* Cu2O(100) with 5.6 bridging OH per nm² (a model of copper's native oxide), reaction [C2H5O]* + MoCl5 → Cl* + [C2H5O]MoCl4 at a full inhibitor layer of ethanol (bound by EtOH + OH* → C2H5O* + H2O; 5.6 per nm²), 1.43 nm² cell: HSE06-D3(BJ)//r²SCAN+rVV10 (remark: not checked against measurements; other bonds change too) final-state energy with products adsorbed, relative to reactants at infinite separation -1.34 eV, reaction energy from the separated reactants to the separated products -1.05 eV
* bare TiN(100), reaction benzaldehyde → C7H6O* (in which its C bonds to the surface's N), 1.16 nm² cell: rev-vdW-DF2//r²SCAN+rVV10 (remark: not checked against measurements) final-state energy with products adsorbed, relative to reactants at infinite separation -1.13 eV